r²SCAN predicts that RhPdZnGa (space group P4mm, tetragonal) has a length of lattice vector a of 3.040 Å, a unit cell dimension c of 5.952 Å, a ρ_calc of 10.40 g/cm3, a mean nearest-neighbor separation of 2.594 Å and a minimum nearest-neighbour distance of 2.558 Å.

r²SCAN+rVV10 gives lithium at the arsenic position (Li_As) in beta-As₂Te₃ (1 of 14 replaced) a length of lattice vector a of 4.039 Å, a unit cell dimension c of 29.74 Å, an avg. dopant–NN distance (6 neighbors) of 2.941 Å and an atomic volume change ΔΩ/Ω0 of -0.924 %.

r²SCAN predicts that carbon at the germanium position (C_Ge) (next to 4 Si) in Sn₃Ge₂Si₇ (space group Cm, monoclinic) (1 of 6 replaced) has a length of lattice vector a of 13.20 Å, a b lattice parameter of 3.988 Å, a unit cell dimension c of 11.46 Å, an avg. dopant–NN distance (4 neighbors) of 2.013 Å and an atomic volume change ΔΩ/Ω0 of -3.913 %.

r²SCAN gives niobium at the titanium position (Nb_Ti) (site 1 of 2) in Ti₂Ir₂Co₂GaAl (space group P4̄m2, tetragonal) (1 of 8 replaced) a length of lattice vector a of 4.251 Å, a unit cell dimension c of 6.021 Å, an avg. dopant–NN distance (8 neighbors) of 2.626 Å and an atomic volume change ΔΩ/Ω0 of 0.930 %.